When In4SnSb2Se in #121 is calculated with DFT-HSE06, the calculated E_g is 0.20 eV.
When CuIn5Se4S4 in #111 is calculated with DD-r²SCANH with spin-orbit coupling, the calculated E_g is 1.37 eV. Experimentally, CuIn5Se4S4 (phase not stated) has a band gap of 1.3 eV (film, spray pyrolysis).